LaBiMn2O6 (R3) was studied in PBE0, where its maximum magnetic moment on an individual atom equals 4.08 μB and its magnetisation μ0M equals 0.77 T.